First-principles data

NaLaCrRuO6 (P21) by r²SCAN+U => largest atomic moment 2.18 μB, magnetisation 0.00 T, lead of parallel spins over the best other order -200 meV per magnetic atom
CrNi6As (Fm-3m) by GGA-PBE => density 8.71 g/cm³, energy above competing phases 59 meV/atom, cohesive energy 4.51 eV/atom, states at Fermi level 0.74 per eV per atom